Computed values

* B2Ca2S5 (space group C2/c), iron substitutional on boron: derived from HSE06, and from the study of a defect (r2SCAN, against HSE06's band edges) energy separation between the iron acceptor level and the closer band edge 1.62 eV
* BCuN4Si2 (space group Pmn21), iron substitutional on boron: derived from HSE06, and from the study of a defect (r2SCAN, against HSE06's band edges) energy separation between the iron acceptor level and the closer band edge 1.81 eV
* Sr2Al2S5 (space group C2/c), Fe on Al's site: derived from HSE06, and from the study of a defect (r2SCAN, against HSE06's band edges) energy separation between the iron acceptor level and the closer band edge 2.19 eV
* Ca2Ga2O5 (space group Ima2), iron substitutional on gallium: derived from HSE06, and from the study of a defect (r2SCAN, against HSE06's band edges) energy separation between the iron acceptor level and the closer band edge 0.58 eV
* Al2Ba2S5 (space group C2/c), iron substitutional on aluminum: derived from HSE06, and from the study of a defect (r2SCAN, against HSE06's band edges) energy separation between the iron acceptor level and the closer band edge 2.06 eV
* BiLu3S6 (space group Ia-3), iron substitutional on lutetium: derived from HSE06, and from the study of a defect (r2SCAN, against HSE06's band edges) energy separation between the iron acceptor level and the closer band edge 1.04 eV
* Mg2Al2S5 (space group P-3m1), Fe on Al's site: derived from HSE06, and from the study of a defect (r2SCAN+rVV10, against HSE06's band edges) energy separation between the iron acceptor level and the closer band edge 1.13 eV